{"compound": "Cs₂SeI₄", "space_group": "I4/mmm, tetragonal", "system": "with the lattice vectors of Cs₂TeI₄", "method": "HISS", "calculated min. direct gap [eV]": 3.047}
{"compound": "Mg₃CdSSeTe₂", "space_group": "Cm, monoclinic", "method": "HSE06", "calculated min. direct gap [eV]": 2.382}
{"compound": "8H-ZnS", "method": "HSE06", "calculated min. direct gap [eV]": 3.412, "measured": "band gap = 3.83 eV (8H)"}
{"compound": "ZnGeN₂", "space_group": "I4̄2d, tetragonal", "method": "HSE06@PBE", "calculated min. direct gap [eV]": 3.031, "measured": "ZnGeN2 (orthorhombic, Pna21): band gap = 3.3 eV"}
{"compound": "Mg₂OS", "space_group": "Cm, monoclinic", "method": "GW (G0W0 from r2SCAN)", "calculated min. direct gap [eV]": 4.345}
{"compound": "CH₅NO₂", "space_group": "Pc, monoclinic", "system": "at a pressure of 4 GPa", "method": "BEEF-vdW", "calculated min. direct gap [eV]": 4.440}
{"compound": "C", "space_group": "Fd3̄m, cubic", "system": "-2.4% (110) biaxial strain", "method": "SCC-DFTB (tight binding)", "calculated min. direct gap [eV]": 6.820, "measured": "unstrained C (diamond, Fd-3m): smallest direct gap = 7.35 eV"}
{"compound": "ScAgSe₂", "space_group": "P3̄m1, trigonal", "system": "at a pressure of 1 GPa", "method": "PBE0", "calculated min. direct gap [eV]": 2.631}
{"compound": "ordered Mg₀.₅Zn₀.₅S", "space_group": "P3m1, trigonal", "method": "TASK", "calculated min. direct gap [eV]": 4.169}
{"compound": "Na₃Hg₂In₃Te₈", "space_group": "P4̄, tetragonal", "method": "rev-vdW-DF2", "calculated min. direct gap [eV]": 0.474}
{"compound": "Cs₂AgI", "space_group": "P4/mmm, tetragonal", "method": "HSE06", "calculated min. direct gap [eV]": 1.873}
{"compound": "ordered Mg₀.₅Hg₀.₅S", "space_group": "R3m, rhombohedral", "system": "at a pressure of 1 GPa", "method": "HSE06", "calculated min. direct gap [eV]": 1.693}
{"compound": "Ga2AlP2As", "space_group": "P3m1", "system": "+3.6% biaxial strain in the (0001) plane", "method": "r2SCAN+D3(BJ)", "calculated min. direct gap [eV]": 1.244}
{"compound": "In₄GaPAs₄", "space_group": "Imm2, orthorhombic", "method": "r2SCAN", "calculated min. direct gap [eV]": 0.285}
{"compound": "ordered Mg₀.₇₅Zn₀.₂₅O", "space_group": "C2/m, monoclinic", "method": "DD-r2SCANH", "calculated min. direct gap [eV]": 7.153}
{"compound": "Zn₆Te₅S", "space_group": "Cm, monoclinic", "system": "-1% (001) biaxial strain", "method": "TASK", "calculated min. direct gap [eV]": 2.085}
{"compound": "K₂AsBr₅", "space_group": "C2, monoclinic", "method": "r2SCAN+D3(BJ)", "calculated min. direct gap [eV]": 2.370}
{"compound": "HfPbGe₂O₈", "space_group": "Pmmm, orthorhombic", "system": "with the lattice vectors of HfSnGe₂O₈", "method": "r2SCAN", "calculated min. direct gap [eV]": 1.475}
{"compound": "CsPdBr₃", "space_group": "C2/m, monoclinic", "system": "+3% (100) biaxial strain", "method": "MVS", "calculated min. direct gap [eV]": 1.355}
{"compound": "Mg3Zn2O5", "space_group": "C2/m", "system": "+1.5% biaxial strain in the (010) plane", "method": "HSE06", "calculated min. direct gap [eV]": 4.556, "elastic strain energy [meV per atom]": 4.868, "mean in-plane stress σ∥ (positive = tensile) [GPa]": 5.386}
{"compound": "Al4PAs2Sb", "space_group": "P-42m", "system": "+1.2% uniaxial strain along [110]", "method": "HSE06", "calculated min. direct gap [eV]": 1.220}
{"compound": "AlSe", "space_group": "Pnnm, orthorhombic", "method": "evGW0@PBEsol", "calculated min. direct gap [eV]": 2.555}
{"compound": "Ge2STeSe2", "space_group": "Cm", "method": "HSE06+D3(BJ)", "calculated min. direct gap [eV]": 1.528}
{"compound": "Hf₃SSe₅", "space_group": "P3m1, trigonal", "system": "at a pressure of 2 GPa", "method": "DD-RSH-CAM", "calculated min. direct gap [eV]": 2.001}